r²SCAN+rVV10 shifted to the HSE06 gap gives C9H18S2Te (P21) a direct optical absorption onset E_onset at 1 μm⁻¹ of 4.16 eV, a theoretical absorption threshold measured from the band-gap energy of 0.02 eV, a direct optical absorption onset E_onset at 10 μm⁻¹ of 4.42 eV, a direct absorption coefficient at 589 nm of 0.00 per μm and a theoretical maximum power conversion efficiency of a 0.5 μm thick solar cell from direct absorption of 0.0 %.
r²SCAN+rVV10 gives Sr2InGaTe5 (Cmc21) a me* of 0.38 mₑ.
r2SCAN predicts that Nd3MnAlS7 (P63) has a mh* (ab plane) of 2.8 mₑ and an effective mass of holes in the c direction of 2.4 mₑ.
r2SCAN predicts that TaCoRhCu (Pmmm) has an average Bader charge of Ta of 1.38 e, an average Bader charge of Co of -0.37 e, an average Bader charge of Rh of -0.86 e and an average Bader charge of Cu of -0.15 e.